Simulation summary

PET-OMat-S (machine-learned potential) gives SnIrHf in Pnma an atomic volume of 19.8 Å³/atom.